Calculated properties

Compound; Case; Functional; Length of the newly formed Hf–H bond in the first product [Å]; Mayer bond order between the newly bonded Hf and H atoms in the first product; First product's Hirshfeld charge on hafnium [e]; Newly formed Si–C bond distance in product 2 [Å]; Si-C Mayer BO (bond formed, product 2); Si Hirshfeld charge (product 2) [e]
the gas-phase reaction Hf(N(CH3)2)3Cp + SiH(NH2)3 → HfH(N(CH3)2)3 + Si(NH2)3(cyclo[CHCHCHCHCH]); "second reactant: a molecular model of a hydride on nitride; surface modeled: silicon nitride"; ωB97X-D3(BJ); 1.90; 0.98; 0.61; 1.91; 0.92; 0.45